monoclinic hafnium(IV) oxide, Rh_Hf defect, charge 0, spin 1/2, about C1 symmetry, nucleus: Rh with 6 O at 1.91 to 2.17 Å, part of the defect and with the most spin; DFT-HSE06 (remark: transition-metal guests' couplings missed their lab check; the orbital term is left out, and may be large); ¹⁰³Rh isotropic hyperfine coupling constant A_iso: 39.3 MHz; anisotropic ¹⁰³Rh hyperfine constant b (A∥ = a + 2b): 21.3 MHz
rutile TiO2 (space group P42/mnm), Rh on Ti's site, charge +2, spin 3/2, about C2 symmetry, nucleus: Rh with 6 O at 1.82 to 1.97 Å, part of the defect and with the most spin; r2SCAN on HSE06 geometries (remark: transition-metal guests' couplings missed their lab check; the ground state is unsure; the orbital term is left out, and may be large); ¹⁰³Rh isotropic hyperfine coupling constant A_iso: 27.2 MHz; anisotropic ¹⁰³Rh hyperfine constant b (A∥ = a + 2b): 1.02 MHz